Simulation summary

HSE06 on r2SCAN geometries predicts that an In atom (bonded to 5 O; 3.84 Å from the defect) (the higher in coupling of 2 such) at an O vacancy holding one H (charge +1; as H on metal; the missing O was bonded to 1 In and 2 Ga; nearest metals Ga at 1.6 Å, In at 2.1 Å, Ga at 2.1 Å, In at 3.5 Å and Ga at 3.7 Å) in amorphous In-Ga-O with In:Ga = 1:1 (remark: such values missed their lab check, which had only other elements; a learned potential made the glass) has a ¹¹⁵In quadrupole coupling C_Q (eQV_zz/h) of 212 MHz.

r2SCAN+rVV10 gives the reaction N-H* + HfBr4 → N-HfBr3* + HBr (first ligand exchange) on beta-Si3N4 (0001) surface, 6.0 NH2/nm² + 6.0 NH/nm² (cell cross-section 1.50 nm² parallel to the surface) (remark: this method missed its lab check on barriers; a lower path may exist) a ΔE‡ (from the adsorbed state) of 0.74 eV.

rev-vdW-DF2 gives an antiparallel bilayer of H-WTe2 on HfS2 midway between AbC AcA and AbC BaB stacking (sites lettered from the bottom, anions in capitals, strained to a common lattice) (remark: not checked against measurements; rough, as the gap is nearly or fully closed; sensitive to the choice of valence shells) an energy relative to AbC AcA stacking of 30.60 meV per unit cell and an interlayer gap Δz between the interfacial atomic planes of 3.323 Å.

r2SCAN molecular dynamics predicts that the recoil ejection of C from the surface of 4H-SiC(0001) with each top-layer Si atom saturated by one H (initial kinetic energy 19.69 eV on the C atom 2.10 Å beneath the highest atom (C-Si bonds to the surface: 4), velocity 25° from the outward normal at a random open azimuth, 0.98 nm² cell, 0 K, one trajectory) has a perpendicular kinetic energy E⊥ of C at 3.64 fs of 13.87 eV, a perpendicular kinetic energy E⊥ of C at 7.17 fs of 11.56 eV, a perpendicular kinetic energy E⊥ of C at 10.47 fs of 9.60 eV, a perpendicular kinetic energy E⊥ of C at 14.91 fs of 6.98 eV, a perpendicular kinetic energy E⊥ of C at 20.56 fs of 4.52 eV and a perpendicular kinetic energy E⊥ of C at 26.66 fs of 2.81 eV.

LAK on r2SCAN geometries gives an O atom (bonded to 1 In and 3 Zn at 1.94 to 2.18 Å) in amorphous In-Zn-O with In:Zn = 1:2 (pristine structure from quench run 6) (remark: such values missed their lab check; a learned potential made the glass) a nuclear quadrupole coupling constant C_Q of ¹⁷O of 2.55 MHz.

rev-vdW-DF2 predicts that a H adatom on bare NiAl(110) (remark: the same calculation in r2SCAN+rVV10 missed its lab check on barriers) has an activation energy for adatom hopping along the easiest direction of 0.202 eV and a hopping diffusion barrier E_hop along the next-easiest direction after the easiest of 0.699 eV.

HSE06 on r2SCAN geometries predicts that an O atom (bonded to 1 In, 2 Ga and 1 Zn; to 2 Ga and 1 Zn without the defect; 3.82 Å from the defect) at interstitial H (charge -1; as a hydroxyl; nearest metals In at 2.6 Å, In at 2.6 Å, Ga at 2.7 Å, Ga at 2.8 Å and Ga at 3.0 Å) in In-Ga-Zn oxide (amorphous, 1:2:1 metal atomic ratio) (remark: such values missed their lab check; a learned potential made the glass; metals trap two of the electrons, and in HSE06 such forms are almost never as stable as charge +1; includes a lasting rearrangement of the glass) has a nuclear quadrupole coupling constant C_Q of ¹⁷O of 3.00 MHz.

r2SCAN+rVV10 gives free-standing porous graphene (ten atoms of two edge-sharing hexagons removed, all 8 rim atoms singly H-terminated) with one H2 molecule on it (at the transition state for permeation) a pore dilation (average lateral displacement of the closest sheet atoms away from the guest species) of 0.05 Å, a displacement of the most displaced sheet atom of 0.67 Å, a sheet deformation energy of 0.04 eV and a net magnetic moment of 0.00 μ_B.